orthorhombic Cu3NbS2O2 (Cmm2); DFT-PBEsol; harmonic average of the effective mass of holes over crystal directions 1.277 m_0
MgCdPb2O4 (P4mm); DFT (LDA); harmonic average of the effective mass of holes over crystal directions 1.178 m_0
tetragonal YScInN3 (I4mm); optB86b-vdW; harmonic average of the effective mass of holes over crystal directions 0.390 m_0
orthorhombic ScNbO4 (scandium niobate) (Cmmm), (010)-plane biaxial strain: +2.4%; DFT-r2SCAN; harmonic average of the effective mass of holes over crystal directions 2.075 m_0
LiSe2NbO7 (Cmcm); r2SCAN+D3(BJ); harmonic average of the effective mass of holes over crystal directions 1.061 m_0
InAlP2 (R3m), -1% biaxial strain in the (0001) plane; DFT-PBE; harmonic average of the effective mass of holes over crystal directions 0.303 m_0; total energy per atom referenced to zero strain 2.262 meV per atom; mean in-plane normal stress in the tension-positive convention -1.559 GPa
YSc2InN4 (I4/mmm); revPBE (remark: doubtful); harmonic average of the effective mass of holes over crystal directions 0.426 m_0
tetragonal CsRbClI (P4mm), (001)-plane biaxial strain: -1.2%; DFT-PBEsol (remark: doubtful); harmonic average of the effective mass of holes over crystal directions 1.171 m_0
Sn2SSe3, 2D sheet; RPBE; harmonic average of the effective mass of holes over crystal directions 0.406 m_0
TiSiO4 (Cmmm); DFT-PBEsol; harmonic average of the effective mass of holes over crystal directions 1.788 m_0; G_H 147.7 GPa; Young's modulus (Voigt–Reuss–Hill average) 371.9 GPa; Poisson's ratio (Hill) 0.259; polycrystalline longitudinal sound velocity 10.38 km s⁻¹
CdSn3O4 (P4mm), on the lattice of MgSn3O4; LAK (remark: doubtful: the gap is so narrow that the bands may be inverted); harmonic average of the effective mass of holes over crystal directions 0.687 m_0
trigonal GaAlN2 (P3m1); PBE+D3(BJ); harmonic average of the effective mass of holes over crystal directions 0.627 m_0